Computed values

The fluorine-antimony pair (F_i–Sb_Ge) in Ge-I (using measured cell parameters, net charge 0) was studied in r2SCAN meta-GGA, where its average Bader charge of 3 Ge atoms 2.5 Å from the defect center equals 0.03 e, its average Bader charge of 3 Ge atoms 3.1 Å from the defect center equals 0.16 e, its average Bader charge of 3 Ge atoms 3.7 Å from the defect center equals 0.05 e, its Bader charge of one Ge atom 3.8 Å from the defect center equals -0.06 e, its average Bader charge of 4 Ge atoms 4.2 Å from the defect center equals 0.00 e and its average Bader charge of 3 Ge atoms 5.5 Å from the defect center equals -0.03 e.